First-principles data

orthorhombic BaCaIr$_2$Ge$_6$ (#38) was studied in PBEsol, where its formation energy per atom equals -0.56 eV per atom.
hexagonal ZrRu$_6$P$_4$ (#187) was studied in PET-OMAD-S (machine-learned potential), where its bulk modulus K equals 250 GPa.
Nb4Mo (I4/m) (-0.5% biaxial strain in the (001) plane) was studied in r2SCAN, where its computed bandgap energy equals 0.00 eV.
tetragonal AgBiW$_2$O$_8$ (#82) was studied in TASK, where its m$_e$* equals 1.34 m0.
Within GW (G0W0@HSE06), rhombohedral CaMgS$_2$O$_8$ (#148) is found to have a computed bandgap energy of 9.74 eV.
Within r2SCAN, BaCuSi (P63/mmc) is found to have a mean atomic volume of 25.2 Å^3/atom.
tetragonal K$_2$N$_3$Br (#127) was studied in r2SCAN (remark: doubtful), where its hole effective mass m$_h$* harmonically averaged over directions equals 1.951 m0.
rhombohedral Ca$_2$AuO$_2$I (#166) was studied in HSE06, where its computed bandgap energy equals 3.10 eV.
orthorhombic Sc$_3$Sb$_2$Se (#71) (-3.6% uniaxial strain along [100]) was studied in PET-OMAD-S (machine-learned potential), where its mean atomic volume equals 22.5 Å^3/atom.
cubic LiCdSb (#216) was studied in LDA, where its mean atomic volume equals 23.1 Å^3/atom.
Within r2SCAN, MgHgS2 (R3m) is found to have a m$_e$* of 0.14 m0.
Within HSE06+BSE, monoclinic CaO$_2$ (#15) is found to have a binding energy E$_{bind}$ of the lowest momentum-direct exciton of 3.076 eV, a photon energy of the first optically allowed exciton resonance of 4.867 eV and a refractive index at 589 nm including excitonic effects of 1.849. Experimentally, CaO2 (tetragonal, I4/mmm) has a refractive index of 1.895 (at 589 nm).
Cu2In (C2/c) was studied in PET-OMat-S (machine-learned potential), where its maximum zone-centre phonon frequency ω$_{max}$ of the modelled cell equals 200.1 cm⁻¹.
tetragonal Ir$_2$PdSi$_2$ (#127) was studied in r2SCAN+rVV10, where its mean atomic volume equals 13.6 Å^3/atom.
trigonal ordered HfS$_{1.5}$Te$_{0.5}$ (#156) was studied in MGGAC, where its electronic density of states near the Fermi level (within about 0.2 eV) equals 0.155 states/eV per atom.
Within PBEsol, rhombohedral ordered PbSi$_{0.25}$Ge$_{0.75}$ (#160) is found to have a formation energy per atom of 0.33 eV per atom.